crystal; space group; functional; distance from zinc to the closest atom in its first coordination shell [Å]; distance from Zn to its farthest first-shell neighbor [Å]
Sc3Zn2CdGa3O12; Cm; DFT (PBEsol); 1.940; 1.978
EuZnAlP2; P2_1/m; DFT (PBE); 2.463; 2.550
Cs2LaYZn2Te6; C2/m; DFT (PBE); 2.661; 2.798
brannerite-type zinc metavanadate; C2/m; r2SCAN meta-GGA; 1.968; 2.211
MgCd2Zn2O5; C2/m; DFT (PBE); 2.140; 2.283
MgCdZn2Se4; Pm; DFT (PBE); 2.479; 2.537
Mg6ZnO7; C2/m; DFT (PBEsol); 2.131; 2.138
MgCd4ZnTe6; Cm; r2SCAN meta-GGA; 2.658; 2.708
CdZnMo2O8; P2; DFT (PBEsol); 2.007; 2.350
CdZn3O4; Cm; DFT (PBE); 1.982; 2.064
Mg3Cd3Zn2S8; C2/m; DFT (PBE); 2.543; 2.649
MgZnO2; Cm; DFT (PBE); 1.998; 2.026